Formula, Space group, Case, Method, Calculated bandgap [eV], lab value
W2TiMoTe8, P3m1, -, vdW-DF-cx, 0.00, -
2H-WSe2, P63/mmc, +3.38% shear strain between [1-100] and [11-20], rev-vdW-DF2, 0.93, "unstrained WSe2 (layer-type, P63/mmc): band gap = 1.2 eV"
Zn8Sn, I4/mmm, using the Cu8Sn cell parameters, DFT-HSE06, 0.00, -
Ca6SnSiO2, P4/mmm, (110)-plane biaxial strain: -2.4%, DFT-HSE06, 0.17, -
K2Li2HfS4, C2/m, -, DFT-r2SCAN, 1.85, -
In3Al2PSb4, C2, -, r2SCAN+D3(BJ), 0.88, -
NpCuPO, P4/nmm, +0.8% uniaxial strain along [001], DFT-HSE06, 0.00, -
InAlS2, Cm, using the InAlSe2 cell parameters, DFT (LDA), 1.50, -